Computed values

At the GAM level, Ga3Al3P2Sb4 in P3m1 (+1.5% uniaxial strain along [11-20]) (remark: without LO-TO splitting) shows a highest zone-center phonon frequency of 408 cm-1.

According to HSE, Cu$_{2}$AlBa in R3m has an elastic constant C44 of -9.83 GPa.